{"compound": "polar orthorhombic (Pca21) Hf0.5Zr0.5O2 with Gd on 3.12% of the cation sites and F on 1.56% of the anion sites", "system": "stress-free, one quasi-random Zr16Hf15GdO63F cell, uniform polarization reversal through the tetragonal structure", "method": "HSE06 on r2SCAN+rVV10 geometries", "remark": "4f levels left out", "calculated electronic band gap (at the transition state) [eV]": 5.97}
{"compound": "amorphous InGaZnO4", "system": "Zn atom (bonded to 4 O; 3.34 Å from the defect) at an O vacancy holding one H (charge -1; as H on metal; the missing O was bonded to 1 In, 2 Ga and 1 Zn; nearest metals Ga at 2.0 Å, Zn at 2.0 Å, Ga at 2.2 Å, In at 2.4 Å and Zn at 3.3 Å)", "method": "r2SCAN", "remark": "not checked against measurements; a learned potential made the glass; it may ionize in a larger cell; metals trap two of the electrons, and in HSE06 such forms are almost never as stable as charge +1; without the cell's charged background, about 0.2 eV higher per unit of positive charge; with the core hole its sign may differ", "Zn 1s binding energy shift without final-state effects, relative to the Zn average in the defect-free film [eV]": 0.37, "initial-state zinc 1s core-electron binding energy minus that of the same atom without the defect [eV]": 0.26}
{"compound": "amorphous Al2O3 with 7.2 OH/nm²", "system": "reaction O-H* + B2H6 → O-B2H5* + H2, 1.11 nm² cell", "method": "r2SCAN+rVV10", "remark": "one patch of a glass that a learned potential made; other bonds change too; the slab has a lower form", "H-H separation at the saddle point (bond formed in the reaction) [Å]": 0.79, "B–O separation at the saddle point for the bond that forms [Å]": 1.35, "O–H separation at the saddle point for the bond that breaks [Å]": 1.76, "B–H separation at the saddle point for the bond that breaks [Å]": 1.67, "lower bound for the imaginary normal-mode frequency of the first-order saddle point [cm-1]": 175, "ΔZPE‡ relative to the separated reactants [eV]": -0.11}
{"compound": "Si(001)-2x1:H", "system": "reaction GaCl3(g) + H* → GaCl2* + HCl(g) (exchange with a surface group; the two bonds swap partners) at a surface Si atom, 2.36 nm² cell", "method": "r2SCAN+rVV10", "remark": "not checked against measurements", "ΔE_ads before reaction (negative if bound) [eV]": -0.66, "energy of the separated products relative to the separated reactants [eV]": 0.21, "reaction energy ΔE, separated reactants → adsorbed products (before desorption) [eV]": -0.19, "desorption energy of the gaseous product [eV]": 0.39}
{"compound": "CCN* dissociation into CN* and C* on the Ni/Si-terminated NiSi(111) surface", "method": "harmonic transition-state theory on optB88-vdW//rev-vdW-DF2", "remark": "the same calculation in rev-vdW-DF2 missed its lab check on barriers; the surface itself rearranges", "log10 k_b (s⁻¹ per site, unit coverages) at 300 °C": 0.5}
{"compound": "CoAl", "space_group": "Pm-3m", "system": "free-standing 1.74 nm diameter [100] nanowire, 60 atoms per repeat, as Al30Co30, 300 K, current along the wire", "method": "r2SCAN on rescaled PBEsol geometries", "remark": "not checked against measurements; the k-mesh may miscount a channel", "ballistic conductance [G₀]": 14.4, "area-specific ballistic conductance G_bal/A [×10¹⁵ S/m²]": 0.467, "bulk-normalized ballistic conductance per area": 1.12, "electrical conductivity normalized to the bulk value for the same constant relaxation time": 0.913, "relative contribution of the higher-conductance spin channel to the ballistic conductance [%]": 50}
{"compound": "AlN(10-10) surface with every top-layer Al capped by one OH and every top-layer N capped by one H", "system": "reaction O-H* + Hf(NMe2)4 → O-Hf(NMe2)3* + HNMe2 (first ligand exchange), 0.93 nm² cell", "method": "r2SCAN+rVV10", "remark": "not checked against measurements", "ΔE_ads before reaction (negative if bound) [eV]": -1.39, "energy of the separated products relative to the separated reactants [eV]": -1.55, "reaction energy from separated reactants to separated products, best site found [eV]": -1.82, "reaction energy ΔE, separated reactants → adsorbed products (before desorption) [eV]": -2.73, "desorption energy of the gaseous product [eV]": 1.18}
{"compound": "Ir (iridium)", "space_group": "Fm-3m, cubic", "system": "random distribution of P on the Ir sublattice, 2.9 per 100 lattice sites", "method": "PBEsol", "density [g/cc]": 22.1, "ΔV/V_0 vs. the defect-free crystal with equal site count (uncertainty ≥ 0.5 percentage points) [%]": -0.1}